crystal & symmetry & case & method & remark & result \\
\hline
hydroxylated wurtzite ZnO(0001) surface with 5.6 OH per nm² in bridge sites & - & surface Zn atom (bonded to 3 O, and to Cl of the adsorbate; 1.3 Å below the adsorbate-free surface's top heavy atom) beside reacted AlMe2Cl (split into C2H6Al (on O) and Cl (on Zn)), coverage 0.92 per nm² & r2SCAN on r2SCAN+rVV10 geometries & the slab has an unscreened polarization field; other products may be lower & Bader charge of Zn (ground state) 1.25 e; Bader charge of Zn (with the core hole, counting its charge) 1.82 e \\
monoclinic InGaZnO₄ (IGZO) & P2/m & Al-for-Ga substitution neighboring a Zn antisite on the Ga site, Ga and Zn ordered in rows, charge -1, atom: Zn with 5 O at 1.98 to 2.37 Å, part of the defect & DFT (r2SCAN) & - & Bader charge of Zn (ground state) 1.32 e; change in the Bader charge of Zn (from the perfect crystal) -0.01 e \\